We ran HSE06 on Mg2Pb2SSe3 in #99 (-1.5% biaxial strain in the (110) plane) and found that its relative change in the (110) interplanar spacing is 0.477 %.
We ran r²SCAN on Pt8Sn in #139 (+0.8% biaxial strain in the (110) plane) and found that its relative change in the (110) interplanar spacing is -1.129 %.
When famatinite-type AsCu3Se4 (+0.5% biaxial strain in the (110) plane) is calculated with r²SCAN, the relative change in the (110) interplanar spacing is -0.446 %.
We ran r²SCAN on B11 TiAu in P4/nmm (-1.5% biaxial strain in the (110) plane) and found that its relative change in the (110) interplanar spacing is 0.989 %.
We ran r²SCAN on Nb3Si2 in #127 (-2% biaxial strain in the (110) plane) and found that its relative change in the (110) interplanar spacing is 1.407 %.
We ran r²SCAN on MoNb7 in #123 (+0.75% biaxial strain in the (110) plane) and found that its relative change in the (110) interplanar spacing is -1.047 %.
We ran PBEsol on CoFe6Si in #123 (+1.5% biaxial strain in the (110) plane) and found that its relative change in the (110) interplanar spacing is -1.801 %.
When InSb2Zn2 in #139 (+1.2% biaxial strain in the (110) plane) is calculated with r²SCAN, the relative change in the (110) interplanar spacing is -1.530 %.
We ran PBEsol on chalcopyrite As2CdGe in #122 (+0.75% biaxial strain in the (110) plane) and found that its relative change in the (110) interplanar spacing is -0.542 %.
We ran r²SCAN on Pb5S2SeTe2 in #107 (+1% biaxial strain in the (110) plane) and found that its relative change in the (110) interplanar spacing is -0.264 %.
We ran r²SCAN on Pt3V2Zn in #123 (+0.8% biaxial strain in the (110) plane) and found that its relative change in the (110) interplanar spacing is -0.845 %.